Computed values

GaTaF6 [P-1] by HSE06 → calculated direct band gap 1.84 eV
Na4AuTeO6 [C2/m] by r²SCAN → calculated direct band gap 0.96 eV
hexagonal ordered W₀.₅Mo₀.₅Si₂N₄ [P6̄m2] by HSE06 → calculated direct band gap 2.45 eV
monoclinic GeF₂ [P2₁/c] by HSE06 → calculated direct band gap 4.26 eV
rhombohedral BiNa₃O₃ [R3̄] by PBE → calculated direct band gap 2.94 eV
scheelite-type ReAgO₄ by HSE06 → calculated direct band gap 3.56 eV
rhombohedral K₂Te₇ [R3̄] by HSE06 → calculated direct band gap 0.99 eV
cubic MnTlF₃ [Pm3̄m] by r2SCAN+U → calculated direct band gap 3.49 eV